First-principles data

ωB97M-V//ωB97X-D3(BJ) gives the gas-phase dissociation Ti(SiH3)(OMe)3⁻ → Ti(SiH3)(OMe)2⁻ + OCH3 (remark: not checked against measurements) a dissociation energy (T = 0 K) of 4.28 eV.

ωB97M-V//ωB97X-D3(BJ) predicts that the gas-phase dissociation Al(iBu)Cl2⁺ → Al(iBu)Cl + Cl⁺ (remark: not checked against measurements) has a dissociation energy (T = 0 K) of 8.90 eV.

ωB97M-V//ωB97X-D3(BJ) gives the gas-phase dissociation PCl2(NHMe)⁻ (in loosely held pieces) → PCl(NHMe) + Cl⁻ (remark: not checked against measurements) a dissociation energy (T = 0 K) of 0.96 eV.

ωB97M-V//ωB97X-D3(BJ) gives the gas-phase dissociation HfCpF2⁺ → HfF2 + Cp⁺ (remark: not checked against measurements; the spin-orbit correction may lower a closed shell slightly too much) a dissociation energy (T = 0 K) of 5.88 eV.

ωB97M-V//ωB97X-D3(BJ) gives the gas-phase dissociation Te(OH)(OMe)⁺ → Te(OMe)⁺ + OH (remark: not checked against measurements) a dissociation energy (T = 0 K) of 3.04 eV.

ωB97M-V//ωB97X-D3(BJ) predicts that the reaction Co(SiCl3)(CO)4⁺(g) → Co(SiCl3)(CO)3(g) + CO⁺(g) (remark: not checked against measurements; the double hybrid and the other functionals disagree) has a dissociation energy (T = 0 K) of 7.69 eV.

ωB97M-V//ωB97X-D3(BJ) gives the gas-phase dissociation BH3(SMe2)⁺ → BH3⁺ + Me2S (remark: not checked against measurements) a dissociation energy (T = 0 K) of 3.82 eV.

ωB97M-V//ωB97X-D3(BJ) predicts that the gas-phase dissociation BMeBr2⁺ → BBr2⁺ + CH3 (remark: not checked against measurements) has a dissociation energy (T = 0 K) of 1.50 eV.

ωB97M-V//ωB97X-D3(BJ) gives the gas-phase dissociation In(SiMe3)Cl2⁻ → InCl2⁻ + SiMe3 (remark: not checked against measurements) a dissociation energy (T = 0 K) of 1.13 eV.

ωB97M-V//ωB97X-D3(BJ) predicts that anion dissociation (MoBr2(CO)⁻ → MoBr(CO)⁻ + Br, gas phase) (remark: not checked against measurements) has a dissociation energy (T = 0 K) of 4.04 eV.

ωB97M-V//ωB97X-D3(BJ) gives the gas-phase dissociation IrH(PF3)3⁺ → Ir(PF3)3 + H⁺ (remark: not checked against measurements) a dissociation energy (T = 0 K) of 8.73 eV.

ωB97M-V//ωB97X-D3(BJ) gives the gas-phase dissociation TaCl2(NMe2)⁺ → TaCl2⁺ + NMe2 (remark: not checked against measurements) a dissociation energy (T = 0 K) of 5.26 eV.